First-principles data

r2SCAN run on YPtAu2 (space group I4/mmm, no. 139) finished: mean net atomic charge of Y from Bader analysis = 1.83 e, mean net atomic charge of Pt from Bader analysis = -0.81 e, mean net atomic charge of Au from Bader analysis = -0.51 e